DFT results

Q: What does LAK give for BeZnGe2N4 (I-42m) (remark: doubtful: it includes the strain energy of another functional's geometry)?
A: The energy difference ΔE with respect to the I-4 ordered configuration is -5.490 meV per atom.

Task: estimate the HSE06 result for Al2In2NAs3 (No. 156) (remark: doubtful: it includes the strain energy of another functional's geometry).
Answer: E_form -0.18 eV/atom

Q: What does SCAN give for Al12Pt3Co (No. 123) (under biaxial strain of -2.25% in the (001) plane)?
A: The N(E) within ~0.4 eV of EF is 0.386 states/eV per atom.

Q: What does LAK give for A15 Mo3Ge?
A: The N(E) within ~0.2 eV of EF is 0.481 states/eV per atom.